Simulation summary

gas-phase dissociative electron attachment e⁻ + Ge(O)Me → GeMe⁻ + O by PBE0-D3(BJ)//ωB97X-D3(BJ) (remark: not checked against measurements) -> thermodynamic threshold (T = 0 K) 3.71 eV
electron-induced loss of a singly charged chlorine cation from gas-phase InCl3(PH3) leaving neutral InCl2(PH3) and 2 free electrons by B2GP-PLYP-D3(BJ)//ωB97X-D3(BJ) (remark: not checked against measurements) -> thermodynamic threshold (T = 0 K) 16.78 eV
reaction W(PF3)3(g) + e⁻ → W(PF3)2(g) + PF3⁻(g) by ωB97M-V//ωB97X-D3(BJ) (remark: not checked against measurements) -> thermodynamic threshold (T = 0 K) 3.09 eV
gas-phase ion-pair formation e⁻ + 1-C4F8 → CF3CFCFCF2⁺ + F⁻ + e⁻, parent molecule: octafluoro-1-butene by ωB97M-V//ωB97X-D3(BJ) (remark: not checked against measurements) -> thermodynamic threshold (T = 0 K) 9.55 eV
reaction ZrS(g) + e⁻ → Zr⁺(g) + S⁻(g) + e⁻ by ωB97M-V//ωB97X-D3(BJ) (remark: not checked against measurements; a ground state's spin is unsure; spin-contaminated; an atom's spin-orbit lowering may be too small) -> thermodynamic threshold (T = 0 K) 9.88 eV
formation of the SiH⁺/NH2⁻ ion pair in electron collisions with free SiH(NH2) molecules by CCSD(T)//ωB97X-D3(BJ) (remark: not checked against measurements) -> thermodynamic threshold (T = 0 K) 11.69 eV
gas-phase DEA reaction PbBr3 + e⁻ → PbBr2⁻ + Br by B2GP-PLYP-D3(BJ)//ωB97X-D3(BJ) (remark: not checked against measurements) -> thermodynamic threshold (T = 0 K) -1.00 eV
ion-pair production in the gas phase (e + Ru(C2H4)(CO)3 → CO⁺ + Ru(C2H4)(CO)2⁻ + e) by ωB97M-V//ωB97X-D3(BJ) (remark: not checked against measurements) -> thermodynamic threshold (T = 0 K) 14.16 eV